DFT results

Task: estimate the r²SCAN result for Y2SiP in Cmcm, No. 63.
Answer: bare Drude plasma energy 2.76 eV, minimum unscreened plasma energy over polarizations 2.17 eV, lowest plasmon energy ħω_pl 16.11 eV, solar absorptance αs (opaque) 59 %, fraction of daylight transmitted by a 10-nm-thick film 40 % and spectral width of the hyperbolic regime 0.00 eV

Q: What does r²SCAN give for ordered Sr0.5Ca0.5CuZn in P-3m1, No. 164?
A: The bare Drude plasma energy is 5.72 eV, the minimum unscreened plasma energy over polarizations is 3.78 eV, the lowest plasmon energy ħω_pl is 7.28 eV, the −ε1/ε2 at 633 nm is 1.5, the solar absorptance αs (opaque) is 27 % and the fraction of daylight transmitted by a 10-nm-thick film is 44 %.

Task: estimate the r²SCAN result for TiNb3Sn2B2 in P3m1.
Answer: bare Drude plasma energy 4.07 eV, minimum unscreened plasma energy over polarizations 3.19 eV, lowest plasmon energy ħω_pl 18.77 eV, solar absorptance αs (opaque) 48 %, fraction of daylight transmitted by a 10-nm-thick film 24 % and spectral width of the hyperbolic regime 0.00 eV

Task: estimate the r²SCAN result for CoMgSc in Cmcm, No. 63.
Answer: bare Drude plasma energy 4.17 eV, minimum unscreened plasma energy over polarizations 3.58 eV, lowest plasmon energy ħω_pl 12.45 eV, −ε1/ε2 at 633 nm 0.28, solar absorptance αs (opaque) 39 % and fraction of daylight transmitted by a 10-nm-thick film 24 %

Q: What does r²SCAN give for IrRhCaAs2 in I-4m2, No. 119?
A: The bare Drude plasma energy is 4.22 eV, the minimum unscreened plasma energy over polarizations is 4.03 eV, the lowest plasmon energy ħω_pl is 7.01 eV, the solar absorptance αs (opaque) is 47 %, the fraction of daylight transmitted by a 10-nm-thick film is 33 % and the spectral width of the hyperbolic regime is 0.00 eV.

Task: estimate the r²SCAN result for Ru5TiSc4 in P4/mmm, No. 123.
Answer: bare Drude plasma energy 6.44 eV, minimum unscreened plasma energy over polarizations 5.86 eV, lowest plasmon energy ħω_pl 11.12 eV, solar absorptance αs (opaque) 41 %, fraction of daylight transmitted by a 10-nm-thick film 27 % and spectral width of the hyperbolic regime 0.00 eV

Q: What does r²SCAN give for PdLaBa2O6 in Fm-3m, No. 225?
A: The bare Drude plasma energy is 1.35 eV, the lowest plasmon energy ħω_pl is 22.45 eV, the solar absorptance αs (opaque) is 82 %, the fraction of daylight transmitted by a 10-nm-thick film is 90 % and the interband ε2 averaged over 800–2500 nm is 1.8.

Task: estimate the r²SCAN result for Ga4RuY2Ge2 in I4/mmm, No. 139.
Answer: bare Drude plasma energy 3.73 eV, minimum unscreened plasma energy over polarizations 3.11 eV, lowest plasmon energy ħω_pl 14.91 eV, solar absorptance αs (opaque) 48 %, fraction of daylight transmitted by a 10-nm-thick film 27 % and spectral width of the hyperbolic regime 0.00 eV

Task: estimate the r²SCAN result for Au8Pd4Y in I4/mmm, No. 139.
Answer: bare Drude plasma energy 4.65 eV, minimum unscreened plasma energy over polarizations 4.15 eV, −ε1/ε2 at 633 nm 0.29, solar absorptance αs (opaque) 37 %, fraction of daylight transmitted by a 10-nm-thick film 27 % and spectral width of the hyperbolic regime 0.00 eV

Q: What does r²SCAN give for SnAgSc2 in Fm-3m, No. 225?
A: The bare Drude plasma energy is 2.88 eV, the lowest plasmon energy ħω_pl is 13.16 eV, the −ε1/ε2 at 633 nm is 0.03, the solar absorptance αs (opaque) is 49 %, the fraction of daylight transmitted by a 10-nm-thick film is 34 % and the interband ε2 averaged over 800–2500 nm is 27.

Task: estimate the r²SCAN result for Pt3Ca in R-3m, No. 166.
Answer: bare Drude plasma energy 3.71 eV, minimum unscreened plasma energy over polarizations 2.40 eV, −ε1/ε2 at 633 nm 0.45, solar absorptance αs (opaque) 34 %, fraction of daylight transmitted by a 10-nm-thick film 22 % and spectral width of the hyperbolic regime 0.00 eV

Task: estimate the r²SCAN result for SnZn5Au6 in P2/m, No. 10.
Answer: bare Drude plasma energy 7.27 eV, minimum unscreened plasma energy over polarizations 6.99 eV, lowest plasmon energy ħω_pl 11.25 eV, −ε1/ε2 at 633 nm 1.2, solar absorptance αs (opaque) 19 % and fraction of daylight transmitted by a 10-nm-thick film 22 %

Task: estimate the r²SCAN result for Pt4Ba2GeAs3 in P-4m2, No. 115.
Answer: bare Drude plasma energy 4.04 eV, minimum unscreened plasma energy over polarizations 2.29 eV, lowest plasmon energy ħω_pl 12.76 eV, −ε1/ε2 at 633 nm 0.24, solar absorptance αs (opaque) 45 % and fraction of daylight transmitted by a 10-nm-thick film 39 %

Q: What does r²SCAN give for Sn2AgGeSe4 in P2/m, No. 10?
A: The bare Drude plasma energy is 3.52 eV, the minimum unscreened plasma energy over polarizations is 3.32 eV, the lowest plasmon energy ħω_pl is 15.92 eV, the solar absorptance αs (opaque) is 47 %, the fraction of daylight transmitted by a 10-nm-thick film is 18 % and the spectral width of the hyperbolic regime is 0.00 eV.

Q: What does r²SCAN give for AlMg6Ca in Amm2, No. 38?
A: The bare Drude plasma energy is 5.31 eV, the minimum unscreened plasma energy over polarizations is 5.18 eV, the lowest plasmon energy ħω_pl is 11.09 eV, the −ε1/ε2 at 633 nm is 1.5, the solar absorptance αs (opaque) is 19 % and the fraction of daylight transmitted by a 10-nm-thick film is 23 %.

Task: estimate the r²SCAN result for SrAg2Zn2 in I4/mmm.
Answer: bare Drude plasma energy 6.11 eV, minimum unscreened plasma energy over polarizations 4.86 eV, lowest plasmon energy ħω_pl 8.46 eV, −ε1/ε2 at 633 nm 1.4, solar absorptance αs (opaque) 21 % and fraction of daylight transmitted by a 10-nm-thick film 33 %